Computed values

cubic MgNi₂Sn [Fm3̄m], Rh at infinite dilution by r²SCAN (remark: it replaces Ni) -> solution enthalpy at the solid solubility limit 0.12 eV, ΔV 3.3 Å³ per solute atom
tetragonal NbAs [I4₁md], In at infinite dilution by r²SCAN (remark: it replaces As) -> solution enthalpy at the solid solubility limit 2.13 eV, ΔV 7.8 Å³ per solute atom
MoCoB [Pnma], dilute Cu solute by r²SCAN (remark: it replaces Co) -> solution enthalpy at the solid solubility limit 0.89 eV, ΔV 1.5 Å³ per solute atom
Er2Ni2Al [Immm], dilute Mn solute by r²SCAN (remark: it replaces Al; 4f moments left out) -> solution enthalpy at the solid solubility limit 0.08 eV, ΔV 0.6 Å³ per solute atom, magnetic moment of the solute atom 3.7 Bohr magnetons
tetragonal Hf₂Ag [I4/mmm], Cu at infinite dilution by r²SCAN (remark: it replaces Ag) -> solution enthalpy at the solid solubility limit 0.20 eV, ΔV -5.2 Å³ per solute atom
hexagonal Zr₃Al₃C₅ [P6₃/mmc], Au at infinite dilution by r²SCAN (remark: it replaces C) -> solution enthalpy at the solid solubility limit 3.36 eV, ΔV 16.4 Å³ per solute atom
hexagonal Zr₂Fe₃Si [P6₃/mmc], Ga at infinite dilution by r²SCAN (remark: it replaces Si) -> solution enthalpy at the solid solubility limit 0.13 eV, ΔV 2.7 Å³ per solute atom
orthorhombic NiGe [Pnma], dilute W solute by r²SCAN (remark: it replaces Ni) -> solution enthalpy at the solid solubility limit 1.50 eV, ΔV 8.0 Å³ per solute atom
B2 RuSi, Rh at infinite dilution by r²SCAN (remark: it replaces Ru) -> solution enthalpy at the solid solubility limit 0.73 eV, ΔV 1.3 Å³ per solute atom
orthorhombic Ag₃Sn, Si at infinite dilution by r²SCAN (remark: it replaces Sn) -> solution enthalpy at the solid solubility limit 0.89 eV, ΔV -8.1 Å³ per solute atom
α-MoSi2 [I4/mmm], dilute Al solute by r²SCAN (remark: it replaces Si) -> solution enthalpy at the solid solubility limit -0.10 eV, ΔV 2.2 Å³ per solute atom
orthorhombic Sr₃Al₂Ge₂ [Immm], dilute germanium-site boron by r²SCAN -> solution enthalpy at the solid solubility limit 1.67 eV, ΔV -12.6 Å³ per solute atom